Mg<sub>5</sub>Ni<sub>3</sub>O<sub>8</sub> (space group R-3m, rhombohedral), neutral Mg vacancy (V<sub>Mg</sub>) (site 3 of 3), 32-site supercell, all Δμ = 0 relative to the elemental phases by r²SCAN (remark: doubtful: two programs disagree under PBEsol) → formation energy E<sub>f</sub> 5.90 eV
ordered Cd<sub>0.5</sub>Hg<sub>0.375</sub>Zn<sub>0.125</sub>S (space group Pm, monoclinic), neutral Hg antisite on the Cd site (Hg<sub>Cd</sub>) (site 3 of 4), 32-site supercell, all Δμ = 0 relative to the elemental phases by HSE06 (remark: doubtful: it includes the strain energy of another functional's geometry) → formation energy E<sub>f</sub> 1.08 eV
Ba<sub>3</sub>Sr<sub>2</sub>Ca (space group Cmmm, orthorhombic), neutral O in an interstitial position (O<sub>i</sub>), 24-site supercell, all Δμ = 0 relative to the elemental phases by MACE-MPA-0 (machine-learned potential) → formation energy E<sub>f</sub> -5.13 eV
CrPd6Sn (space group P4/mmm), neutral Pd vacancy (next to 8 Pd and 4 Sn), 32-atom cell, from the pure elements by r²SCAN → formation energy E<sub>f</sub> 0.85 eV
MgGa<sub>2</sub>SnO<sub>6</sub> (space group P-3m1, trigonal), neutral Mg antisite on the Ga site (Mg<sub>Ga</sub>), 40-site supercell, all Δμ = 0 relative to the elemental phases by r²SCAN → formation energy E<sub>f</sub> 0.18 eV
CsNaHgTe<sub>2</sub> (space group I-4m2, tetragonal), neutral Na antisite on the Hg site (Na<sub>Hg</sub>), 45-site supercell, all Δμ = 0 relative to the elemental phases by MS1 (remark: doubtful: it includes the strain energy of another functional's geometry) → formation energy E<sub>f</sub> -0.30 eV
MgHfPt<sub>14</sub> (space group P4/mmm, tetragonal), neutral B in an interstitial position (B<sub>i</sub>), 32-site supercell, all Δμ = 0 relative to the elemental phases by MACE-MPA-0 (machine-learned potential) → formation energy E<sub>f</sub> -0.37 eV
Ga<sub>2</sub>SSe<sub>2</sub> (space group I4<sub>1</sub>md, tetragonal), neutral S vacancy (V<sub>S</sub>), 30-site supercell, all Δμ = 0 relative to the elemental phases by r²SCAN → formation energy E<sub>f</sub> 2.66 eV